First-principles data

Q: What does r²SCAN give for the (40-43) twin GB in MoP (WC prototype) (remark: not checked against measurements)?
A: The excess energy of the grain boundary per unit area is 1.751 J/m^2 and the V_exc per unit area is 0.29 angstrom.

Task: estimate the a collision-limit estimate on r2SCAN-D4//PBE0-D3(BJ) with Lindemann falloff result for the gas-phase reaction AlH2(MeCp) → AlH(MeCp) + H (remark: not checked against measurements).
Answer: log10 of the upper limit to the rate constant in s⁻¹ at 300 °C in 100 Pa of N2 -12.3

Q: What does GGA-PBEsol give for iron-doped Hf0.5Zr0.5O2 in the polar Pca2_1 phase, Fe on 6.25% of cation sites with compensating V_O on 1.56% of O sites (unstressed, disorder represented by a single Hf15Zr15Fe2O63 quasirandom cell) (remark: not checked against measurements)?
A: The unit-cell dimension a is 5.235 angstrom, the lattice constant b is 5.026 angstrom and the cell parameter c is 5.060 angstrom.

Task: estimate the ωB97M-V/SMD//B3LYP-D4 result for the second transition state in the aqueous oxidation of the Si-Si bond of SiH2(OH)-Si(OH)3 (a cluster model of silicon) by peracetic acid (3 further explicit waters, etchant at 1 mol/L, multistep oxidation; at this point: Si-O forms, Si-Si breaks and O-O breaks).
Answer: WBI(Si–Si_leaving) 0.73, IAO atomic charge at the Si centre 0.73 e, IAO atomic charge on the departing Si atom 1.54 e and Wiberg bond order of the Si–O bond being formed 0.15